DFT results

With PBE, we obtain for Li3InGa(11-20) surface (space group R3m) (9.0 Å thick layer) a DOS within ~0.2 eV of E_F of 0.302 states/eV per atom.
Calculations on TiGeSi(001) surface (space group C2/c) (10.8 Å thick layer) with PW91 yield a DOS within ~0.2 eV of E_F of 0.662 states/eV per atom.
With PBE, we obtain for the (110) surface of HfTiN2 (space group P4/mmm) (6.5 Å film) a DOS within ~0.2 eV of E_F of 0.408 states/eV per atom.
Calculations on zirconium nitride(10-10) surface (space group P63/mmc) (11.0 Å thick layer) with PBE yield a DOS within ~0.2 eV of E_F of 0.370 states/eV per atom.
With PBE, we obtain for BiPd (space group P63/mmc) a DOS within ~0.2 eV of E_F of 0.472 states/eV per atom and an average electron speed at the Fermi level of 8.653 10⁵ m/s.
Calculations on the (10-10) surface of Pd3PtTe4 (space group P-3m1) (7.2 Å film) with PBEsol yield a DOS within ~0.2 eV of E_F of 0.488 states/eV per atom.
Calculations on the (10-11) surface of hcp Rh (space group P63/mmc) (10.3 Å film) with optB88-vdW yield a DOS within ~0.2 eV of E_F of 1.740 states/eV per atom.
With PBE, we obtain for Si2GeSn (space group Pmma) a DOS within ~0.2 eV of E_F of 0.095 states/eV per atom.
Calculations on PtNi2(10-11) surface (space group P-3m1) (10.7 Å thick layer) with PBEsol yield a DOS within ~0.2 eV of E_F of 1.633 states/eV per atom, a near-E_F spin polarization of -69.15 % and a maximum local spin moment of 0.788 Bohr magnetons.
With PBEsol, we obtain for Ni2AsBi(11-20) surface (space group P-6m2) (7.6 Å thick layer) a DOS within ~0.2 eV of E_F of 0.662 states/eV per atom.
Calculations on the (110) surface of B2 ScAl (space group Pm-3m) (11.8 Å film) with r2SCAN yield a DOS within ~0.2 eV of E_F of 0.523 states/eV per atom.
With PW91, we obtain for hexagonal close-packed palladium(0001) surface (9.1 Å thick layer) a DOS within ~0.2 eV of E_F of 2.370 states/eV per atom.
With r2SCAN, we obtain for VCoSi(010) surface (space group Pnma) (3.5 Å thick layer) (remark: doubtful) a DOS within ~0.2 eV of E_F of 0.695 states/eV per atom.
Calculations on alpha-titanium(0001) surface (18.6 Å thick layer) with PBEsol yield a DOS within ~0.2 eV of E_F of 1.410 states/eV per atom.
Calculations on W3MoSi8(010) surface (space group Immm) (7.9 Å thick layer) with r2SCAN yield a DOS within ~0.2 eV of E_F of 0.426 states/eV per atom.
Calculations on Hf2TiC2O(110) surface (space group I4/mmm) (4.5 Å thick layer) with PBEsol yield a DOS within ~0.2 eV of E_F of 0.420 states/eV per atom.